Calculated properties

| formula | symmetry | functional | result |
|---|---|---|---|
| V5Mn4Cu | P4/mmm | r²SCAN | volumetric mass density 6.76 g/cm³; energy above the convex hull of competing phases 70 meV per atom; atomization energy per atom 4.13 eV atom⁻¹; electronic density of states at the Fermi level N(EF) 0.61 per eV per atom |
| Ni₆Ge₂P | P6̄ | r²SCAN | volumetric mass density 8.41 g/cm³; energy above the convex hull of competing phases 42 meV per atom; atomization energy per atom 4.68 eV atom⁻¹; electronic density of states at the Fermi level N(EF) 0.23 per eV per atom |
| double perovskite Sr₂CuIrO₆ | - | r²SCAN | volumetric mass density 7.14 g/cm³ |
| FeTc₂O₄ | Imm2 | r²SCAN | volumetric mass density 6.72 g/cm³; energy above the convex hull of competing phases 233 meV per atom; atomization energy per atom 5.35 eV atom⁻¹ |